Crystal; Space group; Case; observed; Functional; Remark; Result
TaTe2; Fmm2; -; -; r2SCAN+D3(BJ); -; "density of states within about 0.2 eV of the Fermi level 0.869 states/eV per atom; mean Fermi velocity 2.728 10⁵ m/s"
Ti2MoC2; P-6m2; -; -; PBEsol; -; density of states within about 0.2 eV of the Fermi level 0.425 states/eV per atom
YFeCo; Imma; -; -; r²SCAN; -; "density of states within about 0.2 eV of the Fermi level 0.503 states/eV per atom; spin polarisation near the Fermi level -38.10 %; largest spin moment on one atom 2.640 μB"
MgCu2GeTe4; Amm2; -; -; optB88-vdW; -; density of states within about 0.2 eV of the Fermi level 0.382 states/eV per atom
fcc Rh; -; -2% biaxial strain in the (110) plane; -; PBEsol; -; "density of states within about 0.2 eV of the Fermi level 1.248 states/eV per atom; mean Fermi velocity 6.273 10⁵ m/s; energy relative to the unstrained cell 22.31 meV/atom; mean in-plane stress, positive in tension -13.48 GPa"
Ca2Ir4ZnSi3; P-4m2; on the lattice of Ca2Ir4ZnGe3; -; BLYP; -; density of states within about 0.2 eV of the Fermi level 0.339 states/eV per atom
PbSn2HgSe4; Cmmm; -; -; rSCAN; -; density of states within about 0.2 eV of the Fermi level 0.115 states/eV per atom
Ir2Pt7; P-31m; -; -; HISS; -; density of states within about 0.2 eV of the Fermi level 1.157 states/eV per atom
MoSnS2Se2; C2/m; -; -; r2SCAN+rVV10; -; "density of states within about 0.2 eV of the Fermi level 0.419 states/eV per atom; shear modulus (Hill average) 26.19 GPa; Young's modulus (Hill average) 64.31 GPa; Poisson's ratio (Hill average) 0.228"
TmCuGe; P63mc; +2.4% uniaxial strain along [11-20]; -; PBEsol; -; "density of states within about 0.2 eV of the Fermi level 2.830 states/eV per atom; spin polarisation near the Fermi level -85.54 %; largest spin moment on one atom 1.453 μB; energy relative to the unstrained cell 4.276 meV/atom; uniaxial stress, positive in tension 3.036 GPa"
V3Co; Pm-3n; +3% uniaxial strain along [110], other dimensions held; -; r²SCAN; doubtful: the average over energy may be far from the value at the Fermi level itself, and can even change the other way; density of states within about 0.2 eV of the Fermi level 0.678 states/eV per atom
Hf5Ga2C3; R-3m; -; -; TM; -; density of states within about 0.2 eV of the Fermi level 0.261 states/eV per atom
Cr2SnC; R3m; -; -; r²SCAN; -; "density of states within about 0.2 eV of the Fermi level 0.559 states/eV per atom; mean Fermi velocity 2.908 10⁵ m/s; spin polarisation near the Fermi level 39.51 %; shear modulus (Hill average) 69.70 GPa; Young's modulus (Hill average) 169.8 GPa; elastic constant C11 228.6 GPa"
rock-salt UBi; -; -; ordered moment 3 μB (for U, neutron diffraction); HSE06; -; "density of states within about 0.2 eV of the Fermi level 0.121 states/eV per atom; spin polarisation near the Fermi level 64.23 %; largest spin moment on one atom 2.827 μB"
AsS; Fm-3m; at 4.5 GPa; -; TASK; -; "density of states within about 0.2 eV of the Fermi level 0.491 states/eV per atom; mean Fermi velocity 13.42 10⁵ m/s"
LaPtAu2; C2/c; -; -; PBEsol; -; density of states within about 0.2 eV of the Fermi level 0.436 states/eV per atom
Mn3B4; Immm; at 16 GPa; Mn3B4 (orthorhombic, Immm) at ambient pressure: ordered moment 0.44 μB (for Mn, 4.2 K, Mn II site); PBEsol; -; "density of states within about 0.2 eV of the Fermi level 0.619 states/eV per atom; spin polarisation near the Fermi level 16.35 %; largest spin moment on one atom 1.443 μB"
LuNi2; Fd-3m; on the lattice of ScNi2; -; LAK; -; "density of states within about 0.2 eV of the Fermi level 0.539 states/eV per atom; largest spin moment on one atom 0.001 μB"
Ru7Co; Fm-3m; -; -; WC; -; density of states within about 0.2 eV of the Fermi level 1.069 states/eV per atom
V2Al; I4/mmm; on the lattice of Nb2Al; -; rev-vdW-DF2; -; "density of states within about 0.2 eV of the Fermi level 1.289 states/eV per atom; mean Fermi velocity 2.094 10⁵ m/s"
Zr6In2N; P4/mmm; -0.5% uniaxial strain along [110]; -; BEEF-vdW; -; density of states within about 0.2 eV of the Fermi level 1.017 states/eV per atom
V4W5; I4/mmm; -; -; r²SCAN; -; density of states within about 0.2 eV of the Fermi level 0.756 states/eV per atom
Fe2Pt; C2/m; at 9 GPa; -; r²SCAN; -; "density of states within about 0.2 eV of the Fermi level 0.615 states/eV per atom; spin polarisation near the Fermi level -54.95 %; largest spin moment on one atom 3.006 μB"
Hf2Fe2RhPdAl2; P-4m2; -; -; HSE12s; doubtful: the run may have ended in a false, metastable or unconverged electronic or spin state; "density of states within about 0.2 eV of the Fermi level 0.117 states/eV per atom; spin polarisation near the Fermi level 98.94 %; largest spin moment on one atom 1.045 μB"
HfAg3; P4/nmm; on the lattice of TiAg3; -; HSE06; -; density of states within about 0.2 eV of the Fermi level 0.293 states/eV per atom
beta1-Cu3Al; -; +0.5% uniaxial strain along [111]; -; MS1; -; "density of states within about 0.2 eV of the Fermi level 0.259 states/eV per atom; mean Fermi velocity 12.03 10⁵ m/s; energy relative to the unstrained cell 0.018 meV/atom; uniaxial stress, positive in tension 1.457 GPa"
Hf3Rh; Cmcm; -; -; HSE06; -; "density of states within about 0.2 eV of the Fermi level 0.642 states/eV per atom; shear modulus (Hill average) 35.35 GPa; Young's modulus (Hill average) 97.49 GPa; Poisson's ratio (Hill average) 0.379; longitudinal speed of sound in a polycrystal 3.703 km/s; transverse speed of sound in a polycrystal 1.634 km/s"
MgScAu; P-62m; -; -; LDA (VWN); -; density of states within about 0.2 eV of the Fermi level 0.929 states/eV per atom
NiCN2; P63/mmc; on the lattice of PbCN2; -; vdW-DF-cx; doubtful; density of states within about 0.2 eV of the Fermi level 0.419 states/eV per atom
Y3Pd; Cmcm; at 6 GPa; -; SG4; -; density of states within about 0.2 eV of the Fermi level 1.101 states/eV per atom
TaCo; P21/m; -; -; PBEsol; doubtful: it relaxed to a cell whose proportions differ from the given one's by over 8%; "density of states within about 0.2 eV of the Fermi level 0.539 states/eV per atom; mean Fermi velocity 2.718 10⁵ m/s; shear modulus (Hill average) 95.32 GPa; Young's modulus (Hill average) 253.6 GPa; Poisson's ratio (Hill average) 0.330; longitudinal speed of sound in a polycrystal 5.126 km/s"
HfTiS2Se2; P-3m1; -1% biaxial strain in the (0001) plane; -; LDA; -; density of states within about 0.2 eV of the Fermi level 0.238 states/eV per atom